Calculated properties

- polar orthorhombic (Pca21) ZrO2 with Ge on 6.25% of the cation sites, (111) film at +1% biaxial strain, one quasi-random Zr30Ge2O64 cell, uniform polarization reversal through the tetragonal structure: LDA (remark: the same calculation in r2SCAN+rVV10 missed its lab check; real films switch at far lower fields) intrinsic coercive field from the maximum slope of the switching path, forward 11.0 MV/cm, theoretical intrinsic coercivity from the steepest slope of the polarization-reversal path, backward 8.5 MV/cm
- hydrogen loss from adsorbed HCO (HCO* → CO* + H*) on the Ni/Si-terminated NiSi(010) slab with bulk axes b < a < c: harmonic transition-state theory on r²SCAN+rVV10//rev-vdW-DF2 (remark: the same calculation in rev-vdW-DF2 missed its lab check on barriers) log10 of the forward rate constant in s⁻¹ at 200 °C 1.5, log10 of the forward rate constant in s⁻¹ at 300 °C 3.6, log10 of the forward rate constant in s⁻¹ at 400 °C 5.1, log10 kb (s⁻¹ per site, unit coverages) at 300 °C 5.1
- the gas-phase dissociation RuO2(OH)2⁻ → RuO(OH)2⁻ + O: ωB97M-V//ωB97X-D3(BJ) (remark: not checked against measurements; unsure, as CCSD(T) disagrees) fragmentation energy at 0 K 4.37 eV
- diffusion of the B interstitial or interstitialcy along the Σ9 (221)[1-10] symmetric tilt grain boundary in diamond-cubic Si, charge 0: DD-PBE0 (remark: not checked against measurements; its electronic state is unsure) segregation energy ΔE_seg measured from the same defect in the bulk Si lattice (negative = attractive) -1.06 eV
- TaCl₅ adsorbed on a freestanding MoS₂ monolayer with one S vacancy per 16 top-layer S sites, coverage 0.72 per nm², intact: HSE06-D3//r²SCAN+rVV10 (remark: not checked against measurements) E_ads (negative for stable adsorption) -0.99 eV
- missing oxygen atom in amorphous In-Ga-Zn oxide with In, Ga and Zn in the atomic ratio 3:2:1, mean over samples, Fermi level at the conduction band minimum, against ½O2: r²SCAN (remark: a learned potential made the glass; not checked against measurements) site-minimum formation energy, charge +2 1.86 eV, site-minimum formation energy, charge 0 2.55 eV
- CH₃* → CH₂* + H* on Ru/Si-terminated RuSi(110) with the CsCl structure: rev-vdW-DF2 stretched C-H bond length in the TS geometry (bond breaking) 1.61 angstrom, ν‡ (magnitude of the imaginary frequency, fixed slab) 804 cm-1, Bader charge on the adsorbate in the transition state (net) -0.84 e, ΔZPE‡ (forward) -0.14 eV
- clean Ir(111) single-crystal surface, ordered monolayer of the thiol C4H10S (R-SH → RS* + ½ H2, R = butyl), 4.49 molecules per nm², 2 per cell: rev-vdW-DF2 number of gauche dihedrals in the tail chains 0 per cell, average number of molecule–surface bonds 2.5 per molecule, average S–Ir bond length (molecule–surface) 2.46 angstrom